{"formula": "CuSn3O4", "sg": "Amm2, orthorhombic", "xc": "r²SCAN+rVV10", "E_form [eV/atom]": -1.18}
{"formula": "RhPSe", "sg": "P213, cubic", "xc": "vdW-DF2", "E_form [eV/atom]": -0.54}
{"formula": "Ge4AsP3", "sg": "I4mm", "case": "at 3 GPa", "xc": "vdW-DF3-opt1", "DOS within ~0.2 eV of EF [states/eV per atom]": 0.227}
{"formula": "ZnSe (zinc selenide)", "case": "ε_biax = -1% in the (110) plane", "experiment": "unstrained ZnSe (zincblende, F-43m): band gap 2.7 eV (298 K)", "xc": "LDA", "theoretical electronic band gap [eV]": 1.29}
{"formula": "4H-zinc sulfide", "sg": "P63mc, hexagonal", "case": "ε_biax = +1.2% in the (0001) plane", "xc": "Stillinger-Weber (force field)", "strain energy Es [meV/atom]": 1.615, "half-trace of the in-plane stress tensor (compression negative) [GPa]": 1.089}
{"formula": "Ba2MgPd", "sg": "R3m, rhombohedral", "xc": "PBEsol", "DOS within ~0.2 eV of EF [states/eV per atom]": 0.695, "average vF [10⁵ m/s]": 3.315, "arithmetic mean of the Voigt and Reuss shear moduli [GPa]": 4.98, "Young's modulus E in the Hill approximation [GPa]": 13.59, "C11 [GPa]": 31.64, "C12 [GPa]": 23.95}
{"formula": "Sr2Zn2Al", "sg": "Immm, orthorhombic", "xc": "LDA", "frequency of the lowest Γ-point optical mode (negative values denote imaginary frequencies) [cm⁻¹]": 96.06}
{"formula": "Co2STe", "sg": "P-4m2", "xc": "r2SCAN", "DOS within ~0.2 eV of EF [states/eV per atom]": 0.731, "average vF [10⁵ m/s]": 3.072}